Calculated properties

## monoclinic BeNi4W [C2/m]
r2SCAN results
bulk modulus K: 232 GPa

## Mg3Ti6C2N7 [I41/a]
r2SCAN results
bulk modulus K: 229 GPa

## tetragonal Co2EuSi2 [I4/mmm]
r2SCAN results
bulk modulus K: 113 GPa

## fcc palladium hydride
PBE results
bulk modulus K: 175 GPa
experiment: bulk modulus 130 GPa (298 K, DAC XRD compression)

## monoclinic HgB2O3F2 [Cm]
r2SCAN+rVV10 results
bulk modulus K: 54 GPa

## hexagonal Rh3V [P63/mmc]
r2SCAN results
bulk modulus K: 279 GPa

## trigonal Al2Ti3B4N3 [P-3m1]
PBE results
bulk modulus K: 252 GPa

## trigonal Bi2Au3Na2Cs [P-3m1]
r2SCAN+rVV10 results
bulk modulus K: 24 GPa